Calculations on an Al vacancy near the interface of SiO2 on the polar faces of Al0.25Ga0.75N (3.9 Å into the Al0.25Ga0.75N from interface 2, the N face, (000-1), of Al0.25Ga0.75N against SiO2, at a site bonded to 4 N) with DFT (r2SCAN) (remark: one site in one model; a metastable level in HSE06; the same calculation in HSE06 missed its lab check) yield a 0/-1 CTL relative to the Al0.25Ga0.75N VBM of 1.27 eV.